[r2SCAN meta-GGA] Cu2InBS4 (I-4) (remark: without LO-TO splitting): top optical phonon = 583 cm⁻¹
[r2SCAN meta-GGA] orthorhombic N3PTi (Amm2, #38) (remark: without LO-TO splitting): top optical phonon = 1100 cm⁻¹